Calculated properties

HSE06 run on AlN (wurtzite), Be content 12.5% and Sn content 12.5% of cation sites, unstressed single-domain crystal, disorder represented by a single Al36Be6Sn6N48 quasirandom cell (remark: the same calculation in r2SCAN+rVV10 missed its lab check) finished: piezoelectric modulus d33 = 6.1 pm/V, piezoelectric modulus d31 = -2.5 pm/V, piezoelectric modulus d15 = -2.7 pm/V, d33,f (clamped film, along c) = 4.52 pm/V
r²SCAN+rVV10 run on anatase TiO2:Be,Ta (1 Be and 2 Ta at Ti sites, 16-formula-unit cell), energetically preferred among sampled configurations, mechanically free, P1 structure, axes a ≤ b of the anatase parent cell (remark: this method missed its lab check; the cell is polar, so this may be a frozen ferroelectric's response) finished: a-axis soft-mode frequency = 252 cm-1, ω_soft (E ∥ b) = 258 cm-1, soft TO mode frequency for E ∥ c = 319 cm-1, soft-mode share of the a-axis lattice permittivity = 0.32, soft-mode fraction of the ionic dielectric constant along b = 0.11, soft-mode fraction of the ionic dielectric constant along c = 0.11
r²SCAN+rVV10//rev-vdW-DF2 run on C6H6-covered Si-terminated tetragonal MoSi2(112), periodic surface cell of 1.24 square nanometres (remark: not checked against measurements) finished: average binding energy per adsorbate at 0.8 per nm², with negative meaning bound = -0.94 eV, average binding energy per adsorbate at 1.6 per nm², with negative meaning bound = -0.79 eV
r2SCAN run on non-polar orthorhombic (Pbcn) HfO2 with Gd on 6.25% of the cation sites and Ta on 6.25% of the cation sites, stress-free, one quasi-random Hf28Gd2Ta2O64 cell (remark: not checked against measurements; 4f levels left out) finished: computed bandgap energy (counting any defect levels) = 4.71 eV
r²SCAN on r²SCAN+rVV10 geometries run on pristine (-111) facet of m-HfO2, reacted acetic acid (split into C2H3O2 (on Hf) and H (on O)), surface coverage 0.76 nm⁻² (remark: other products may be lower) finished: adsorbate-induced vacuum level shift relative to the adsorbate-free surface = -0.53 eV
HSE06 ΔSCF on r²SCAN+rVV10 geometries run on hydroxylated monoclinic ZrO2(-111), with 4.5 bridging OH per nm², surface Zr atom (bonded to 6 O, and to B of the adsorbate; 1.5 Å below the adsorbate-free surface's top heavy atom) beside reacted B2H6 (rearranged), coverage 0.75 per nm² (remark: its lab check passed, but had no case like this; its calibration, in a metal, may not carry over; other products may be lower; less sure for a transition metal in a compound) finished: Zr 3d5/2 binding energy (referenced to the vacuum level of the adsorbate-free surface, calibrated to one measured line) = 186.43 eV
LAK on r²SCAN geometries run on indium gallium oxide (amorphous, 1 In per 2 Ga), O atom (bonded to 3 Ga at 1.84 to 2.07 Å), defect-free quenched configuration #1 (remark: such values missed their lab check; a learned potential made the glass) finished: oxygen-17 quadrupolar coupling C_Q = -5.49 MHz
rev-vdW-DF2 run on CCHCHCCCH2CH2CO adsorbed on Ir(211) finished: d_min(C–Ir), adsorbate C to surface Ir = 1.97 Å, d_min(O–Ir), adsorbate O to surface Ir = 2.10 Å, max. C-C bond length (adsorbate) = 1.53 Å, d_C–O of the adsorbed species = 1.27 Å
r²SCAN-D4//ωB97X-D3(BJ) run on gas-phase dissociation GaMe3(NH3) → GaMe3 + NH3 (remark: not checked against measurements) finished: bond dissociation energy at 0 K = 0.70 eV
RPBE run on Σ31 (651)[-111] symmetric tilt grain boundary in bcc Nb (remark: not checked against measurements; may depend on the cell's size) finished: work of separation per unit area = 3.31 J/m²
DD-r²SCAN run on beta-Si3N4 (P63/m), Zr on Si's site, net spin 1 μB at charge -1 and 0 μB at charge -2 (remark: such barriers missed their lab check, and real ones can be far lower) finished: classical e⁻ capture barrier (CCD curve crossing, q_initial = -1) = 0.00 eV, ΔE_b for e⁻ capture (Marcus), initial charge state -1 = 0.01 eV
harmonic transition-state theory on RPBE//rev-vdW-DF2 run on reaction Ru(tmm)(CO)3* → Ru(tmm)(CO)2* + CO* on Ru(0001) precovered with 1.9 tmm per nm², 1.59 nm² cell, tmm: trimethylenemethane (remark: may be too fast, as any rise to the separated fragments isn't counted) finished: log10(k_1/s⁻¹), forward step, T = 200 °C = 12.3, log10(k_1/s⁻¹), forward step, T = 300 °C = 12.4, log10(k_1/s⁻¹), forward step, T = 400 °C = 12.4, log10(reaction probability per collision from the gas) at 300 °C, site blocking by the layer ignored = -4.5
scalar-relativistic CCSD(T) run on isolated neutral P–Bi atom pair, energies in the center-of-mass system, classical scattering by the repulsive branch of the lowest state identified (remark: not checked against measurements) finished: diffusion cross-section Q⁽¹⁾ at E = 100 eV = 4.53 Å², diffusion cross-section Q⁽¹⁾ at E = 300 eV = 2.75 Å², diffusion cross-section Q⁽¹⁾ at E = 1000 eV = 1.47 Å²
RPBE//rev-vdW-DF2 run on loss of one H atom from adsorbed CHCHCCCH to the Ni/Si-terminated NiSi(111) surface, leaving CHCHCCC* and H* finished: intrinsic activation energy of the surface step, from the adsorbed reactant = 2.01 eV
HSE06 run on hexagonal La2O3 (P-3m1, trigonal), O vacancy, charge -1, spin 1/2, on the O site with 6 La at a mean 2.73 Å, about C3v symmetry, nucleus: O with 4 La at 2.31 to 2.42 Å, 2.42 Å from the atom with the most spin, mean of 3 alike (remark: this charge is never the stable one; the defect's images may have set the spin's place) finished: ¹⁷O isotropic hyperfine coupling constant = -2.33 MHz, anisotropic ¹⁷O hyperfine coupling constant b (A∥ = a + 2b) = -3.48 MHz, C_Q(¹⁷O) = 1.07 MHz, η_Q = 0.57, net spin within the atom's Voronoi cell = 0.070 electrons, p-orbital spin population in the atom's PAW sphere = 0.013 electrons
HSE06 run on a Ge vacancy near the interface of pseudomorphic Si0.75Ge0.25 on Si(001), 4.9 Å into the Si0.75Ge0.25 from interface 1, at a site bonded to 1 Ge + 3 Si (remark: one site in one model; this method missed its lab check) finished: vertical CTL from q = 0 to q = -1 with respect to the Si0.75Ge0.25 VBM = 0.69 eV, ionic relaxation energy in charge state -1 after a vertical transition from charge state 0 = 0.18 eV, vertical CTL from q = -1 to q = 0 with respect to the Si0.75Ge0.25 VBM = 0.33 eV, ionic relaxation energy in charge state 0 after a vertical transition from charge state -1 = 0.18 eV, configuration coordinate displacement ΔQ for the 0/-1 transition = 3.1 amu^½ Å